Relaxed structures from a DFT study of the aqueous oxidation of the Ge-Si bond of Ge(SiH3)(OH)F-SiH3 (a cluster model of SiGe) by H2O2; 3 further explicit waters, multistep oxidation

They can include metastable forms and fragments. Learned potentials proposed many of the starting structures.

The reactants' complex (1 F, 1 Ge, 15 H, 6 O and 2 Si atoms, singlet), relaxed in B3LYP-D4 in a continuum of water:
25
pbc="F F F"
O 0.795 -1.068 -0.325
Ge -0.484 -1.024 0.944
F -1.113 0.701 0.796
Si -2.412 -2.314 0.294
Si 0.674 -1.028 3.052
O 0.482 2.897 0.789
O 1.089 2.79 -0.513
O -0.779 1.926 -2.37
O -0.259 -0.718 -2.771
O 2.768 0.776 -0.142
H 0.419 -1.005 -1.248
H -2.06 -3.752 0.363
H -3.519 -2.003 1.23
H -2.77 -1.927 -1.092
H -0.285 -0.636 4.111
H 1.782 -0.047 2.956
H 1.199 -2.391 3.303
H -0.666 2.487 -3.152
H 1.785 2.075 -0.378
H -0.137 2.13 0.807
H -0.112 2.255 -1.72
H -1.112 -1.174 -2.835
H -0.486 0.244 -2.685
H 3.106 0.758 0.767
H 2.094 0.049 -0.181

The products' complex (1 F, 1 Ge, 15 H, 6 O and 2 Si atoms, singlet), relaxed in B3LYP-D4 in a continuum of water:
25
pbc="F F F"
O 1.445 -0.638 -0.933
Ge 1.375 -0.511 0.838
F 1.628 -2.181 1.435
Si 2.894 1.07 1.795
Si -1.55 -1.193 1.929
O -1.297 1.864 -0.387
O -0.344 -0.252 1.288
O -2.656 -0.113 -1.718
O -0.653 -1.943 -1.915
O 0.948 1.878 -2.029
H 0.671 -1.149 -1.322
H 2.793 0.918 3.263
H 4.243 0.741 1.289
H 2.436 2.401 1.34
H -1.725 -2.435 1.14
H -1.232 -1.548 3.334
H -2.79 -0.385 1.882
H -3.378 -0.406 -1.141
H -0.979 1.255 0.309
H -0.512 1.978 -0.973
H -2.231 0.644 -1.238
H -1.414 -1.306 -1.869
H -0.562 -2.167 -2.854
H 1.657 2.484 -1.766
H 1.232 0.995 -1.696

An intermediate (1 F, 1 Ge, 15 H, 6 O and 2 Si atoms, singlet), relaxed in B3LYP-D4 in a continuum of water:
25
pbc="F F F"
O -0.224 -0.594 3.228
Ge -0.261 0.813 2.001
F 1.624 0.822 1.635
Si -0.142 2.617 3.659
Si -1.382 0.158 -0.376
O -1.979 -0.519 -1.933
O -2.55 0.534 -2.756
O 1.685 -2.079 -1.515
O 0.012 -1.635 -3.319
O 2.582 0.112 -0.709
H -0.429 -1.428 2.778
H -1.459 2.83 4.325
H 0.86 2.334 4.727
H 0.238 3.909 3.019
H -0.887 -1.194 -0.011
H -2.675 0.644 0.156
H -0.466 1.175 -0.939
H 2.058 -1.157 -1.156
H -3.502 0.332 -2.713
H 3.547 0.074 -0.618
H 0.974 -1.907 -2.282
H -0.788 -1.245 -2.865
H -0.291 -2.453 -3.743
H 2.234 0.376 0.183
H 1.223 -2.517 -0.778

An intermediate (1 F, 1 Ge, 15 H, 6 O and 2 Si atoms, singlet), relaxed in B3LYP-D4 in a continuum of water:
25
pbc="F F F"
O 0.994 1.501 0.525
Ge 0.279 -0.011 1.517
F 1.468 0.171 2.88
Si -1.734 0.931 2.494
Si 0.653 -2.306 0.637
O 0.629 -1.404 -1.016
O 0.768 -2.348 -2.118
O -1.557 0.126 -1.74
O 2.549 0.487 -1.265
O -0.822 2.576 -0.905
H 1.681 1.201 -0.172
H -2.814 0.93 1.479
H -2.114 0.076 3.644
H -1.455 2.315 2.953
H 2.027 -2.828 0.396
H -0.484 -3.166 0.198
H 0.574 -2.673 2.131
H -1.652 0.029 -2.7
H -0.155 -2.607 -2.296
H -1.197 1.725 -1.263
H -0.771 -0.424 -1.499
H 2.495 0.954 -2.114
H 1.918 -0.275 -1.337
H 0.268 2.01 -0.006
H -1.545 3.008 -0.423

An intermediate (1 F, 1 Ge, 15 H, 6 O and 2 Si atoms, singlet), relaxed in B3LYP-D4 in a continuum of water:
25
pbc="F F F"
O 1.648 0.153 -0.694
Ge 1.408 -0.892 -2.432
F 0.272 -2.185 -1.592
Si -0.528 0.554 -3.118
Si -1.523 2.382 0.65
O -0.433 1.083 0.732
O -0.956 0.105 1.665
O 1.308 -0.708 3.081
O -1.771 -1.729 0.025
O 3.142 -0.983 1.105
H 0.859 0.476 -0.186
H -1.634 0.653 -2.12
H -1.14 0.017 -4.371
H -0.107 1.954 -3.43
H -1.632 3.005 1.987
H -2.841 1.898 0.188
H -0.872 3.274 -0.331
H -1.282 -0.629 1.036
H 0.481 -0.456 2.609
H 1.083 -1.514 3.57
H 3.268 -1.924 0.904
H -2.49 -1.371 -0.518
H -1.033 -1.904 -0.608
H 2.264 -0.299 -0.025
H 2.512 -0.961 1.875
